Calculated properties

[hybrid DFT (HSE06)] ordered Cd0.25Hg0.75Te in No. 215 (remark: doubtful: it includes the strain energy of another functional's geometry): CdTe–HgTe mixing energy (F-43m endmembers as reference) = 7.552 meV per atom
[PBEsol+D3(BJ)] ordered Cd0.5Hg0.5Te in No. 115: CdTe–HgTe mixing energy (F-43m endmembers as reference) = 4.156 meV per atom